Calculated properties

Lu$_{4}$O$_{12}$Ti$_{3}$ (space group R$\bar{3}$, #148) (under an applied pressure of 4 GPa) was studied in PBEsol, where its effective mass of electrons equals 1.31 m0. Within LDA, BeMgO$_{2}$ (space group P3m1, #156) is found to have an effective mass of electrons of 0.43 m0.